Simulation summary

formula, method, remark, result
S monomer on Pt(100), transition-state theory on r2SCAN+rVV10, this method missed its lab check on barriers, jump rate per path along the easiest diffusion direction at 25 °C 0.00065 s⁻¹; jump rate per path along the easiest diffusion direction at 100 °C 0.97 s⁻¹; jump rate per path along the easiest diffusion direction at 250 °C 4000 s⁻¹; jump rate per path along the easiest diffusion direction at 400 °C 410000 s⁻¹
a single Bi adatom on Ti(0001), transition-state theory on RPBE with PBEsol's prefactor, "the same calculation in r2SCAN+rVV10 missed its lab check on barriers; only a scale, as the barrier is under 3 kT", jump rate per path along the easiest diffusion direction at 25 °C 1.6e+11 s⁻¹; jump rate per path along the easiest diffusion direction at 100 °C 2.4e+11 s⁻¹; jump rate per path along the easiest diffusion direction at 250 °C 3.7e+11 s⁻¹; jump rate per path along the easiest diffusion direction at 400 °C 4.7e+11 s⁻¹
single adatom of W on Mo(110) with one quarter of its top-layer sites taken by Mn, transition-state theory on r2SCAN+rVV10 with PBEsol's prefactor, not checked against measurements; the added element's arrangement is assumed, jump rate per path along the easiest diffusion direction at 25 °C 170 s⁻¹; jump rate per path along the easiest diffusion direction at 100 °C 18000 s⁻¹; jump rate per path along the easiest diffusion direction at 250 °C 3.7e+06 s⁻¹; jump rate per path along the easiest diffusion direction at 400 °C 7.1e+07 s⁻¹
one Mn adatom on strained W(110) (ε_xx = ε_yy = +3%), transition-state theory on PBEsol with r2SCAN+rVV10's prefactor, not checked against measurements; functionals disagree on its spin, jump rate per path along the easiest diffusion direction at 25 °C 270000 s⁻¹; jump rate per path along the easiest diffusion direction at 100 °C 6.8e+06 s⁻¹; jump rate per path along the easiest diffusion direction at 250 °C 2.6e+08 s⁻¹; jump rate per path along the easiest diffusion direction at 400 °C 2e+09 s⁻¹
isolated Pd adatom on single-layer MoSe₂, transition-state theory on r2SCAN+rVV10, this method missed its lab check on barriers, jump rate per path along the easiest diffusion direction at 25 °C 340000 s⁻¹; jump rate per path along the easiest diffusion direction at 100 °C 9.3e+06 s⁻¹; jump rate per path along the easiest diffusion direction at 250 °C 4e+08 s⁻¹; jump rate per path along the easiest diffusion direction at 400 °C 3.2e+09 s⁻¹
a single N adatom on bare TaC(100), transition-state theory on rev-vdW-DF2 with r2SCAN+rVV10's prefactor, the same calculation in r2SCAN+rVV10 missed its lab check on barriers, jump rate per path along the easiest diffusion direction at 25 °C 4.3e-10 s⁻¹; jump rate per path along the easiest diffusion direction at 100 °C 1.4e-05 s⁻¹; jump rate per path along the easiest diffusion direction at 250 °C 2.1 s⁻¹; jump rate per path along the easiest diffusion direction at 400 °C 1600 s⁻¹
single bismuth adatom supported on monolayer PtSe₂ in the 1T phase, transition-state theory on HSE06//r2SCAN+rVV10 with r2SCAN+rVV10's prefactor, "the same calculation in r2SCAN+rVV10 missed its lab check on barriers; only a scale, as the barrier is under 3 kT", jump rate per path along the easiest diffusion direction at 400 °C 1.9e+11 s⁻¹
one Ta adatom on strained Rh(111) (ε_xx = ε_yy = +1.5%), transition-state theory on PBEsol, not checked against measurements, jump rate per path along the easiest diffusion direction at 25 °C 210000 s⁻¹; jump rate per path along the easiest diffusion direction at 100 °C 5.4e+06 s⁻¹; jump rate per path along the easiest diffusion direction at 250 °C 2.2e+08 s⁻¹; jump rate per path along the easiest diffusion direction at 400 °C 1.7e+09 s⁻¹
lone Ta adatom on 3% biaxially compressed Ir(111), transition-state theory on r2SCAN+rVV10, not checked against measurements, jump rate per path along the easiest diffusion direction at 25 °C 16000 s⁻¹; jump rate per path along the easiest diffusion direction at 100 °C 720000 s⁻¹; jump rate per path along the easiest diffusion direction at 250 °C 5.4e+07 s⁻¹; jump rate per path along the easiest diffusion direction at 400 °C 6e+08 s⁻¹
single Co adatom on a pseudomorphic Ni bilayer on Co(0001), transition-state theory on r2SCAN+rVV10 with RPBE's prefactor, "not checked against measurements; the added element's arrangement is assumed; only a scale, as the barrier is under 3 kT", jump rate per path along the easiest diffusion direction at 25 °C 1.4e+11 s⁻¹; jump rate per path along the easiest diffusion direction at 100 °C 2.5e+11 s⁻¹; jump rate per path along the easiest diffusion direction at 250 °C 4.8e+11 s⁻¹; jump rate per path along the easiest diffusion direction at 400 °C 6.9e+11 s⁻¹
single S adatom on clean tetragonal W₂N(001) (β-Mo₂N structure), transition-state theory on RPBE with rev-vdW-DF2's prefactor, "the same calculation in r2SCAN+rVV10 missed its lab check on barriers; the surface is metastable, as it has a lower form", jump rate per path along the easiest diffusion direction at 25 °C 1.5e-07 s⁻¹; jump rate per path along the easiest diffusion direction at 100 °C 0.0012 s⁻¹; jump rate per path along the easiest diffusion direction at 250 °C 31 s⁻¹; jump rate per path along the easiest diffusion direction at 400 °C 8900 s⁻¹
isolated Mn adatom on monolayer WS₂ under 3% biaxial tensile strain, transition-state theory on rev-vdW-DF2 with r2SCAN+rVV10's prefactor, the same calculation in r2SCAN+rVV10 missed its lab check on barriers; a closer site of lower spin may have been missed; functionals disagree on its spin, jump rate per path along the easiest diffusion direction at 25 °C 5.3e+08 s⁻¹; jump rate per path along the easiest diffusion direction at 100 °C 3e+09 s⁻¹; jump rate per path along the easiest diffusion direction at 250 °C 2.2e+10 s⁻¹; jump rate per path along the easiest diffusion direction at 400 °C 6.5e+10 s⁻¹
"Pd adatom on clean anatase-TiO₂(101), single-adatom limit", transition-state theory on r2SCAN+rVV10, this method missed its lab check on barriers, jump rate per path along the easiest diffusion direction at 25 °C 1.4e+07 s⁻¹; jump rate per path along the easiest diffusion direction at 100 °C 2e+08 s⁻¹; jump rate per path along the easiest diffusion direction at 250 °C 4.2e+09 s⁻¹; jump rate per path along the easiest diffusion direction at 400 °C 2.3e+10 s⁻¹
a single Ru adatom on Cu(111) with Au in a quarter of its top layer, transition-state theory on PBEsol with r2SCAN+rVV10's prefactor, not checked against measurements; the added element's arrangement is assumed, jump rate per path along the easiest diffusion direction at 25 °C 1.4e+07 s⁻¹; jump rate per path along the easiest diffusion direction at 100 °C 1.6e+08 s⁻¹; jump rate per path along the easiest diffusion direction at 250 °C 2.7e+09 s⁻¹; jump rate per path along the easiest diffusion direction at 400 °C 1.3e+10 s⁻¹
isolated titanium adatom on the clean (0001) face of alpha-phase Al₂O₃, transition-state theory on HSE06//r2SCAN+rVV10 with r2SCAN+rVV10's prefactor, the same calculation in r2SCAN+rVV10 missed its lab check on barriers, jump rate per path along the easiest diffusion direction at 25 °C 0.00013 s⁻¹; jump rate per path along the easiest diffusion direction at 100 °C 0.30 s⁻¹; jump rate per path along the easiest diffusion direction at 250 °C 2000 s⁻¹; jump rate per path along the easiest diffusion direction at 400 °C 270000 s⁻¹
one Pt adatom on strained Ni(111) (ε_xx = ε_yy = +1.5%), transition-state theory on RPBE, "not checked against measurements; the adatom is metastable, as it's lower once it enters or rearranges the surface", jump rate per path along the easiest diffusion direction at 25 °C 5.8e+10 s⁻¹